First-principles data

According to r2SCAN+rVV10 shifted to the HSE06 gap, orthorhombic ordered CsI0.75Br0.25 (space group Cmmm, No. 65) has a long-wavelength refractive index of 1.68, a high-frequency dielectric constant of 2.83, a refractive index at 589 nm of 1.71, a long-wavelength Δn of 0.001, an optical birefringence at 589 nm of 0.001 and a constringence of 29. At the r2SCAN shifted to the HSE06 gap level, trigonal Cs2NaCrH6 (space group P-3m1, No. 164) shows a long-wavelength refractive index of 1.64, a high-frequency dielectric constant of 2.70, a refractive index at 589 nm of 1.67, a long-wavelength Δn of 0.002, an optical birefringence at 589 nm of 0.001 and a constringence of 30. According to r2SCAN shifted to the HSE06 gap, trigonal Rb3Pb2PaO6 (space group P-3m1, No. 164) has a long-wavelength refractive index of 2.01, a high-frequency dielectric constant of 4.02, a refractive index at 589 nm of 2.08, a long-wavelength Δn of 0.037, an optical birefringence at 589 nm of 0.053 and a constringence of 17. At the r2SCAN+rVV10 shifted to the HSE06 gap level, KAg2YBr6 (space group R3) shows a long-wavelength refractive index of 1.91, a high-frequency dielectric constant of 3.66, a refractive index at 589 nm of 1.97, a long-wavelength Δn of 0.007, an optical birefringence at 589 nm of 0.009 and a constringence of 23. According to r2SCAN+rVV10 shifted to the HSE06 gap, Ca2GeSe3 (space group Immm) has a long-wavelength refractive index of 2.98, a high-frequency dielectric constant of 8.89, a refractive index at 589 nm of 4.13, a long-wavelength Δn of 0.591, an optical birefringence at 589 nm of 2.762 and a photon energy at which the direct absorption coefficient reaches 1 μm⁻¹ of 1.99 eV. According to r2SCAN+rVV10 shifted to the HSE06 gap, CaPdCl6 (space group P-31c) has a long-wavelength refractive index of 2.11, a high-frequency dielectric constant of 4.46, a refractive index at 589 nm of 2.32, a long-wavelength Δn of 0.031, an optical birefringence at 589 nm of 0.051 and a constringence of 5.3. At the r2SCAN+U shifted to the HSE06 gap level, monoclinic NaUI6 (space group C2, No. 5) shows a long-wavelength refractive index of 2.13, a high-frequency dielectric constant of 4.55, a refractive index at 589 nm of 2.22, a long-wavelength Δn of 0.004, an optical birefringence at 589 nm of 0.411 and a photon energy at which the direct absorption coefficient reaches 1 μm⁻¹ of 1.85 eV. According to r2SCAN+rVV10 shifted to the HSE06 gap, hexagonal Rb3As (space group P6_3/mmc, No. 194) has a long-wavelength refractive index of 2.65, a high-frequency dielectric constant of 7.01, a refractive index at 589 nm of 2.25, a long-wavelength Δn of 0.237, an optical birefringence at 589 nm of 1.111 and a photon energy at which the direct absorption coefficient reaches 1 μm⁻¹ of 0.62 eV. At the r2SCAN shifted to the HSE06 gap level, orthorhombic Nb2Pd3S8 (space group Pbam, No. 55) shows a long-wavelength refractive index of 3.42, a high-frequency dielectric constant of 11.7, a refractive index at 589 nm of 3.99, a long-wavelength Δn of 0.192, an optical birefringence at 589 nm of 0.650 and a photon energy at which the direct absorption coefficient reaches 1 μm⁻¹ of 1.36 eV. According to r2SCAN+rVV10 shifted to the HSE06 gap, orthorhombic KP5 (space group Pmc2_1, No. 26) has a long-wavelength refractive index of 2.72, a high-frequency dielectric constant of 7.39, a refractive index at 589 nm of 3.15, a long-wavelength Δn of 0.327, an optical birefringence at 589 nm of 0.749 and a photon energy at which the direct absorption coefficient reaches 1 μm⁻¹ of 2.03 eV. At the r2SCAN shifted to the HSE06 gap level, CuCmOS (space group P4/nmm) shows a long-wavelength refractive index of 2.62, a high-frequency dielectric constant of 6.85, a refractive index at 589 nm of 2.79, a long-wavelength Δn of 0.099, an optical birefringence at 589 nm of 0.139 and a photon energy at which the direct absorption coefficient reaches 1 μm⁻¹ of 2.63 eV. At the r2SCAN+rVV10 shifted to the HSE06 gap level, cubic Na2HgI4 (space group Fd-3m, No. 227) shows a long-wavelength refractive index of 2.06, a high-frequency dielectric constant of 4.24, a refractive index at 589 nm of 2.24, a photon energy at which the direct absorption coefficient reaches 1 μm⁻¹ of 2.27 eV, a calculated absorption threshold measured from the band-gap energy of 0.03 eV and a photon energy at which the direct absorption coefficient reaches 10 μm⁻¹ of 3.11 eV. According to r2SCAN+rVV10 shifted to the HSE06 gap, monoclinic La2HCl3 (space group C2/m, No. 12) has a long-wavelength refractive index of 3.09, a high-frequency dielectric constant of 9.53, a refractive index at 589 nm of 2.18, a long-wavelength Δn of 0.697, an optical birefringence at 589 nm of 0.432 and a photon energy at which the direct absorption coefficient reaches 1 μm⁻¹ of 0.70 eV. According to r2SCAN+rVV10 shifted to the HSE06 gap, triclinic C11H11N5O4 (space group P-1, No. 2) has a long-wavelength refractive index of 1.83, a high-frequency dielectric constant of 3.36, a refractive index at 589 nm of 1.91, a long-wavelength Δn of 0.530, an optical birefringence at 589 nm of 0.644 and a constringence of 13. According to r2SCAN+rVV10 shifted to the HSE06 gap, monoclinic Ti(NO3)4 (space group P2_1/c, No. 14) has a long-wavelength refractive index of 1.77, a high-frequency dielectric constant of 3.12, a refractive index at 589 nm of 1.81, a long-wavelength Δn of 0.034, an optical birefringence at 589 nm of 0.038 and a constringence of 27. At the r2SCAN+U+rVV10 shifted to the HSE06 gap level, triclinic C14H30CoN2O16 (space group P-1, No. 2) shows a long-wavelength refractive index of 1.66, a high-frequency dielectric constant of 2.76, a refractive index at 589 nm of 1.69, a long-wavelength Δn of 0.157, an optical birefringence at 589 nm of 0.179 and a constringence of 30. At the r2SCAN shifted to the HSE06 gap level, hexagonal RbNaTeO4 (space group P6_3, No. 173) shows a long-wavelength refractive index of 1.57, a high-frequency dielectric constant of 2.47, a refractive index at 589 nm of 1.59, a long-wavelength Δn of 0.020, an optical birefringence at 589 nm of 0.022 and a constringence of 35. According to r2SCAN+U shifted to the HSE06 gap, RaMn(PO4)2 (space group C2/m) has a long-wavelength refractive index of 1.88, a high-frequency dielectric constant of 3.54, a refractive index at 589 nm of 1.95, a long-wavelength Δn of 0.043, an optical birefringence at 589 nm of 0.059 and a constringence of 16. According to r2SCAN+rVV10 shifted to the HSE06 gap, triclinic C12H15ClN4O3 (space group P-1, No. 2) has a long-wavelength refractive index of 1.92, a high-frequency dielectric constant of 3.69, a refractive index at 589 nm of 2.12, a long-wavelength Δn of 0.753, an optical birefringence at 589 nm of 1.114 and a photon energy at which the direct absorption coefficient reaches 1 μm⁻¹ of 2.65 eV. According to r2SCAN+U shifted to the HSE06 gap, triclinic MnInF4 (space group P-1, No. 2) has a long-wavelength refractive index of 1.79, a high-frequency dielectric constant of 3.21, a refractive index at 589 nm of 1.87, a long-wavelength Δn of 0.231, an optical birefringence at 589 nm of 0.336 and a constringence of 12. According to r2SCAN shifted to the HSE06 gap, CsBiF6 (space group R-3) has a long-wavelength refractive index of 1.52, a high-frequency dielectric constant of 2.31, a refractive index at 589 nm of 1.54, a long-wavelength Δn of 0.011, an optical birefringence at 589 nm of 0.011 and a constringence of 47. According to r2SCAN shifted to the HSE06 gap, cubic Rb4AgNp3O12 (space group Im-3m, No. 229) has a long-wavelength refractive index of 2.07, a high-frequency dielectric constant of 4.30, a refractive index at 589 nm of 2.15, a photon energy at which the direct absorption coefficient reaches 1 μm⁻¹ of 3.27 eV, a calculated absorption threshold measured from the band-gap energy of 0.76 eV and a photon energy at which the direct absorption coefficient reaches 10 μm⁻¹ of 3.95 eV. At the r2SCAN shifted to the HSE06 gap level, La3CuSiS7 (space group P63) shows a long-wavelength refractive index of 2.51, a high-frequency dielectric constant of 6.28, a refractive index at 589 nm of 2.66, a long-wavelength Δn of 0.079, an optical birefringence at 589 nm of 0.103 and a constringence of 13. At the r2SCAN+U shifted to the HSE06 gap level, tetragonal FrMoF4 (space group P4/mbm, No. 127) shows a long-wavelength refractive index of 1.63, a high-frequency dielectric constant of 2.66, a refractive index at 589 nm of 1.65, a long-wavelength Δn of 0.012, an optical birefringence at 589 nm of 0.011 and a constringence of 51. At the r2SCAN+U shifted to the HSE06 gap level, KWF5 (space group C2/c) shows a long-wavelength refractive index of 1.46, a high-frequency dielectric constant of 2.13, a refractive index at 589 nm of 1.48, a long-wavelength Δn of 0.047, an optical birefringence at 589 nm of 0.047 and a photon energy at which the direct absorption coefficient reaches 1 μm⁻¹ of 4.23 eV. At the r2SCAN shifted to the HSE06 gap level, trigonal RaRu2O6 (space group P-31m, No. 162) shows a long-wavelength refractive index of 2.50, a high-frequency dielectric constant of 6.25, a refractive index at 589 nm of 2.89, a long-wavelength Δn of 0.460, an optical birefringence at 589 nm of 0.734 and a photon energy at which the direct absorption coefficient reaches 1 μm⁻¹ of 2.32 eV. At the r2SCAN+rVV10 shifted to the HSE06 gap level, monoclinic C17H8Br2O3 (space group C2/c, No. 15) shows a long-wavelength refractive index of 1.97, a high-frequency dielectric constant of 3.89, a refractive index at 589 nm of 2.12, a long-wavelength Δn of 0.680, an optical birefringence at 589 nm of 0.911 and a constringence of 6.7. At the r2SCAN+rVV10 shifted to the HSE06 gap level, C5H8N4O3 (space group P21) shows a long-wavelength refractive index of 1.76, a high-frequency dielectric constant of 3.09, a refractive index at 589 nm of 1.81, a long-wavelength Δn of 0.453, an optical birefringence at 589 nm of 0.523 and a constringence of 18. According to r2SCAN shifted to the HSE06 gap, orthorhombic-I ZrO2 (space group Pbca) has a long-wavelength refractive index of 2.12, a high-frequency dielectric constant of 4.49, a refractive index at 589 nm of 2.16, a long-wavelength Δn of 0.069, an optical birefringence at 589 nm of 0.075 and a constringence of 39. In the lab, ZrO2 (phase not stated) shows a refractive index of 2.1 (at 633 nm), an electronic permittivity of 4.8 (from refractive index squared) and a size of the birefringence of 0.07. At the r2SCAN shifted to the HSE06 gap level, trigonal KTlSeO3 (space group P-3m1, No. 164) shows a long-wavelength refractive index of 1.89, a high-frequency dielectric constant of 3.56, a refractive index at 589 nm of 1.94, a long-wavelength Δn of 0.019, an optical birefringence at 589 nm of 0.009 and a constringence of 25. According to r2SCAN+rVV10 shifted to the HSE06 gap, monoclinic Ca(HSeO4)2·H2O (space group P2_1/c, No. 14) has a long-wavelength refractive index of 1.68, a high-frequency dielectric constant of 2.84, a refractive index at 589 nm of 1.70, a long-wavelength Δn of 0.041, an optical birefringence at 589 nm of 0.042 and a constringence of 58. At the r2SCAN shifted to the HSE06 gap level, LaPO4 (space group I41/amd) shows a long-wavelength refractive index of 1.72, a high-frequency dielectric constant of 2.95, a refractive index at 589 nm of 1.73, a long-wavelength Δn of 0.073, an optical birefringence at 589 nm of 0.076 and a constringence of 69. Measurements on LaPO4 (monazite, P21/c) find a refractive index of 1.787 (at 589 nm, middle principal value).